A neutral Pd vacancy defect (Vac_Pd) (site 1 of 4) in intermetallic PtPd9Au2 [P4/mmm, #123] (simulation box of 24 atoms) was studied in r2SCAN, where its average displacement of first-nearest-neighbor atoms away from the defect site equals -0.050 Å and its maximum host-atom displacement equals 0.083 Å.

Within r2SCAN+rVV10, a neutral Ge vacancy defect (Vac_Ge) (site 2 of 4) in Ge4Bi3InTe10 [Pm, #6] (simulation box of 36 atoms) is found to have an average displacement of first-nearest-neighbor atoms away from the defect site of -0.050 Å and a maximum host-atom displacement of 0.231 Å.

Within r2SCAN, a neutral W antisite on the Mo site (W_Mo) in intermetallic TaW6Mo [P4/mmm, #123] (simulation box of 32 atoms) is found to have an average displacement of first-nearest-neighbor atoms away from the defect site of 0.003 Å and a maximum host-atom displacement of 0.003 Å.

Within r2SCAN+D3(BJ), a neutral S vacancy defect (Vac_S) (next to 3 Ta) in tantalum tungsten sulfide (TaWS4) [P-6m2, #187] (simulation box of 24 atoms) is found to have an average displacement of first-nearest-neighbor atoms away from the defect site of 0.161 Å and a maximum host-atom displacement of 0.357 Å.

A neutral Cu vacancy defect (Vac_Cu) in intermetallic Mg5CuZn4 [P4/mmm, #123] (simulation box of 40 atoms) was studied in r2SCAN, where its average displacement of first-nearest-neighbor atoms away from the defect site equals -0.042 Å and its maximum host-atom displacement equals 0.067 Å.

A neutral Hf vacancy defect (Vac_Hf) in indium hafnium selenide (In2HfSe3) [P2_1/m, #11] (simulation box of 48 atoms) was studied in rVV10, where its average displacement of first-nearest-neighbor atoms away from the defect site equals 0.267 Å and its maximum host-atom displacement equals 1.116 Å.

A neutral Se-on-Te antisite (site 2 of 4) in Hg6ZnSe3Te4 [Cm] (42-atom cell) was studied in r2SCAN, where its average displacement of first-nearest-neighbor atoms away from the defect site equals -0.124 Å and its maximum host-atom displacement equals 0.173 Å.

Within r2SCAN, a neutral Ru vacancy defect (Vac_Ru) in zirconium ruthenium silicide (ZrRu2Si2) [I4/mmm, #139] (simulation box of 25 atoms) is found to have an average displacement of first-nearest-neighbor atoms away from the defect site of -0.214 Å and a maximum host-atom displacement of 0.216 Å.

Within r2SCAN, a neutral Al vacancy defect (Vac_Al) in intermetallic Ti2Cu3Al [P6_3/mmc, #194] (simulation box of 36 atoms) is found to have an average displacement of first-nearest-neighbor atoms away from the defect site of -0.079 Å and a maximum host-atom displacement of 0.080 Å.

A neutral C-on-N antisite (site 4 of 5) in Hf5TiCN5 [Pm] (24-atom cell) was studied in r2SCAN, where its average displacement of first-nearest-neighbor atoms away from the defect site equals -0.028 Å and its maximum host-atom displacement equals 0.061 Å.

A neutral Bi antisite on the Pd site (Bi_Pd) in intermetallic La2Pd2Bi [P4/mbm, #127] (simulation box of 30 atoms) was studied in r2SCAN, where its average displacement of first-nearest-neighbor atoms away from the defect site equals 0.148 Å and its maximum host-atom displacement equals 0.236 Å.

A neutral Ca vacancy defect (Vac_Ca) in CaB2S4 [Cc, #9] (simulation box of 42 atoms) was studied in r2SCAN, where its average displacement of first-nearest-neighbor atoms away from the defect site equals 0.057 Å and its maximum host-atom displacement equals 0.721 Å.

Within r2SCAN, a neutral Pt antisite on the Ga site (Pt_Ga) (5-fold site) in intermetallic Y2PtCu4Ga3 [P-4m2, #115] (simulation box of 30 atoms) is found to have an average displacement of first-nearest-neighbor atoms away from the defect site of 0.024 Å and a maximum host-atom displacement of 0.509 Å.

A neutral Ag vacancy defect (Vac_Ag) in calcium lanthanum silver selenide (CaLaAgSe3) [P2_1/m, #11] (simulation box of 24 atoms) was studied in r2SCAN, where its average displacement of first-nearest-neighbor atoms away from the defect site equals -0.112 Å and its maximum host-atom displacement equals 0.313 Å.

Within r2SCAN, a neutral Al vacancy defect (Vac_Al) (next to 6 Al, 3 Co, 3 Ir and 2 Pt) in intermetallic Ir2Co2PtAl5 [C2/m, #12] (simulation box of 30 atoms) is found to have an average displacement of first-nearest-neighbor atoms away from the defect site of -0.019 Å and a maximum host-atom displacement of 0.074 Å.

Within r2SCAN, a neutral Al vacancy (next to 4 P) in Al4NP3 [Amm2] (32-atom cell) is found to have an average displacement of first-nearest-neighbor atoms away from the defect site of -0.305 Å and a maximum host-atom displacement of 0.344 Å.

A neutral Pt vacancy defect (Vac_Pt) (site 4 of 4) in intermetallic Ta2Pt9Ni [P4/mmm, #123] (simulation box of 24 atoms) was studied in r2SCAN, where its average displacement of first-nearest-neighbor atoms away from the defect site equals -0.054 Å and its maximum host-atom displacement equals 0.148 Å.

A neutral Ge vacancy defect (Vac_Ge) (next to 4 Si) in GeSi2 [Fmmm, #69] (simulation box of 60 atoms) was studied in PBEsol (remark: doubtful: a label or description may not fit the structure that was computed), where its average displacement of first-nearest-neighbor atoms away from the defect site equals -0.575 Å.

Within r2SCAN, a neutral Cu vacancy in TaCuAl6 [P4/mmm] (32-atom cell) is found to have an average displacement of first-nearest-neighbor atoms away from the defect site of -0.016 Å and a maximum host-atom displacement of 0.031 Å.

Within PBEsol, a neutral Li antisite on the Ti site (Li_Ti) in LiTiNO [Pmmn, #59] (simulation box of 32 atoms) is found to have an average displacement of first-nearest-neighbor atoms away from the defect site of 0.094 Å and a maximum host-atom displacement of 0.132 Å.

A neutral Ni vacancy defect (Vac_Ni) in SrNi2As2O8 [R-3, #148] (simulation box of 52 atoms) was studied in r2SCAN, where its average displacement of first-nearest-neighbor atoms away from the defect site equals 0.153 Å and its maximum host-atom displacement equals 0.287 Å.

Within PBEsol, a neutral La vacancy in LaPtSb [P63mc] (24-atom cell) is found to have an average displacement of first-nearest-neighbor atoms away from the defect site of -0.040 Å and a maximum host-atom displacement of 0.176 Å.

A neutral Pt vacancy defect (Vac_Pt) (site 1 of 3) in intermetallic Pt5Cu [Cmmm, #65] (simulation box of 36 atoms) was studied in r2SCAN, where its average displacement of first-nearest-neighbor atoms away from the defect site equals -0.059 Å and its maximum host-atom displacement equals 0.067 Å.

A neutral N vacancy defect (Vac_N) (site 3 of 4) in HfZr2N2O3 [Cm, #8] (simulation box of 32 atoms) was studied in r2SCAN, where its average displacement of first-nearest-neighbor atoms away from the defect site equals 0.035 Å and its maximum host-atom displacement equals 0.126 Å.